First-principles data

Calculations on the (11-20) surface of KSbO3 [R-3] (8.1 Å film) with GGA-PBEsol yield a surface energy of 0.71 J m⁻².